DFT results

LAK with a full core hole on r2SCAN geometries predicts that an O atom (neighbours Ga at 1.96 Å (which has 5 O), Zn at 1.98 Å (4 O), In at 2.07 Å (5 O), In at 2.48 Å (6 O)) in a-In–Ga–Zn–O with cation ratio In:Ga:Zn = 2:3:1 (defect-free, quenched sample 2, 1 eV broadening, energy scale calibrated to ZnO's measured peak) (remark: not checked against measurements; a learned potential made the glass) has a X-ray absorption cross-section σ at O K-edge peak 1 of 3 of 0.91 Mb, an O K-edge XAS intensity at the top of peak 2 of 3 (as a cross section) of 0.70 Mb and an oxygen K-edge X-ray absorption cross section at peak 3 of 3 of 0.46 Mb.

LAK with a full core hole on r2SCAN geometries predicts that an O atom (of a hydroxyl; neighbours Ga at 1.88 Å (which has 4 O), Ga at 1.89 Å (5 O); H at 1.043 Å; 1.04 Å from the defect) at interstitial H (charge +1; as a hydroxyl; nearest metals Ga at 2.3 Å, Ga at 2.6 Å, Ga at 2.8 Å, Ga at 2.8 Å and Ga at 2.8 Å) in amorphous In-Ga mixed oxide with a molar In-to-Ga ratio of 1:5 (1 eV broadening, energy scale calibrated to ZnO's measured peak) (remark: not checked against measurements; a learned potential made the glass) has a X-ray absorption cross-section σ at O K-edge peak 1 of 2 of 1.37 Mb and an O K-edge XAS intensity at the top of peak 2 of 2 (as a cross section) of 1.22 Mb.

r2SCAN with a full core hole gives an O atom (neighbours Zn at 1.95 Å (which has 4 O), Zn at 1.98 Å (4 O), In at 2.13 Å (5 O), Zn at 2.21 Å (4 O); 2.35 Å from the defect) at an O vacancy (charge +2; the missing O was bonded to 2 In and 2 Zn; nearest metals In at 2.2 Å, Zn at 2.5 Å, Zn at 2.5 Å, Zn at 2.9 Å and Zn at 3.2 Å) in amorphous In-Ga-Zn oxide (In:Ga:Zn = 5:1:6) (1 eV broadening, energy scale calibrated to ZnO's measured peak) (remark: not checked against measurements; a learned potential made the glass; includes a lasting rearrangement of the glass) a X-ray absorption cross-section σ at O K-edge peak 1 of 2 of 1.44 Mb and an O K-edge XAS intensity at the top of peak 2 of 2 (as a cross section) of 0.49 Mb.

r2SCAN with a full core hole predicts that an O atom (neighbours Ga at 1.84 Å (which has 4 O), Ga at 1.88 Å (4 O), In at 2.09 Å (6 O)) in non-crystalline InGaZnO4 formed by cooling at 3 kelvin per picosecond (defect-free, quenched sample 7, 1 eV broadening, energy scale calibrated to ZnO's measured peak) (remark: not checked against measurements; a learned potential made the glass) has a X-ray absorption cross-section σ at O K-edge peak 1 of 3 of 1.24 Mb, an O K-edge XAS intensity at the top of peak 2 of 3 (as a cross section) of 0.63 Mb and an oxygen K-edge X-ray absorption cross section at peak 3 of 3 of 0.40 Mb.

LAK with a full core hole on r2SCAN geometries predicts that an O atom (of a hydroxyl; neighbours Zn at 1.91 Å (which has 4 O), In at 2.18 Å (6 O); H at 0.973 Å; 0.97 Å from the defect) at interstitial H (charge +1; as a hydroxyl; nearest metals Zn at 2.4 Å, Ga at 2.6 Å, In at 2.7 Å, Ga at 2.9 Å and Ga at 3.3 Å) in a-In–Ga–Zn–O with cation ratio In:Ga:Zn = 1:4:1 (1 eV broadening, energy scale calibrated to ZnO's measured peak) (remark: not checked against measurements; a learned potential made the glass) has a X-ray absorption cross-section σ at O K-edge peak 1 of 2 of 1.35 Mb and an O K-edge XAS intensity at the top of peak 2 of 2 (as a cross section) of 1.00 Mb.

r2SCAN with half a core hole gives an O atom (neighbours Ga at 1.85 Å (which has 5 O), Ga at 2.04 Å (5 O), Zn at 2.05 Å (5 O), In at 2.15 Å (6 O)) in amorphous In-Ga-Zn oxide (In:Ga:Zn = 3:2:1) (defect-free, quenched sample 4, 1 eV broadening, energy scale calibrated to ZnO's measured peak) (remark: not checked against measurements; a learned potential made the glass) a X-ray absorption cross-section σ at O K-edge peak 1 of 3 of 1.23 Mb, an O K-edge XAS intensity at the top of peak 2 of 3 (as a cross section) of 0.94 Mb and an oxygen K-edge X-ray absorption cross section at peak 3 of 3 of 1.29 Mb.

r2SCAN with half a core hole predicts that an O atom (of a hydroxyl; neighbours Ga at 1.97 Å (which has 5 O), In at 2.13 Å (4 O), In at 2.60 Å (6 O); H at 0.988 Å; 0.99 Å from the defect) at interstitial H (charge +1; as a hydroxyl; nearest metals Ga at 2.5 Å, In at 2.6 Å, In at 2.9 Å, In at 3.0 Å and In at 3.1 Å) in amorphous In-Ga oxide (In:Ga = 3:1) (1 eV broadening, energy scale calibrated to ZnO's measured peak) (remark: not checked against measurements; a learned potential made the glass) has a X-ray absorption cross-section σ at O K-edge peak 1 of 2 of 1.33 Mb and an O K-edge XAS intensity at the top of peak 2 of 2 (as a cross section) of 1.16 Mb.

LAK with a full core hole on r2SCAN geometries predicts that an O atom (neighbours Zn at 2.02 Å (which has 4 O), Zn at 2.03 Å (4 O), Zn at 2.11 Å (4 O), In at 2.23 Å (5 O)) in amorphous In-Zn mixed oxide with a molar In-to-Zn ratio of 1:5 (defect-free, quenched sample 3, 1 eV broadening, energy scale calibrated to ZnO's measured peak) (remark: not checked against measurements; a learned potential made the glass) has a X-ray absorption cross-section σ at O K-edge peak 1 of 3 of 0.95 Mb, an O K-edge XAS intensity at the top of peak 2 of 3 (as a cross section) of 0.70 Mb and an oxygen K-edge X-ray absorption cross section at peak 3 of 3 of 0.40 Mb.